First-principles data

## B2PN, two-dimensional crystal, -0.8% uniaxial strain along the shortest lattice vector
GGA-PBE results
in-plane strain perpendicular to the loading direction: 0.197 %

## GeSnS2Se2, two-dimensional crystal, -2.4% uniaxial strain along the shortest lattice vector
r²SCAN results
in-plane strain perpendicular to the loading direction: 0.627 %

## SbVTe4, two-dimensional crystal, uniaxial strain of +1.5% in the sheet plane, transverse to the shortest primitive vector
GGA-PBE results
in-plane strain perpendicular to the loading direction: -0.536 %

## SnTiSSe3, two-dimensional crystal, +3% uniaxial strain along the shortest lattice vector
r²SCAN results
in-plane strain perpendicular to the loading direction: -0.971 %

## Y2C2IBr, sheet, -3% uniaxial strain in its plane, at right angles to a shortest lattice vector
GGA-PBE results
in-plane strain perpendicular to the loading direction: 0.163 %

## MoSeTe, two-dimensional crystal, uniaxial strain of -1.2% in the sheet plane, transverse to the shortest primitive vector
GGA-PBE results
in-plane strain perpendicular to the loading direction: 0.277 %

## In2BiSbTe6, two-dimensional crystal, +2% uniaxial strain along the shortest lattice vector
GGA-PBE results
in-plane strain perpendicular to the loading direction: -1.002 %

## Sn2NBr, two-dimensional crystal, uniaxial strain of -0.8% in the sheet plane, transverse to the shortest primitive vector
GGA-PBE results
in-plane strain perpendicular to the loading direction: 0.203 %